Task: estimate the optB88-vdW result for Pb4CdSe5 (R-3m, no. 166).
Answer: computed band-gap energy 0.39 eV